Mg replacing Ga, plus added H, near the interface of an amorphous HfO₂ layer on amorphous InGa₃Zn₂O₈, at a depth of 2.9 Å in amorphous InGa₃Zn₂O₈ from interface 1 by HSE06 hybrid DFT (remark: one site in one model; not checked against measurements) => EB, positive when bound, relative to interstitial H 4.9 Å deep in amorphous InGa₃Zn₂O₈, EF = E_VBM of amorphous InGa₃Zn₂O₈ -0.01 eV, binding energy of H relative to interstitial H at 4.9 Å into the amorphous InGa₃Zn₂O₈, positive for bound, EF at the a-InGa₃Zn₂O₈ midgap 0.42 eV, binding energy (positive if bound) relative to interstitial H 4.9 Å into the amorphous InGa₃Zn₂O₈, Fermi level at the CBM of amorphous InGa₃Zn₂O₈ 0.51 eV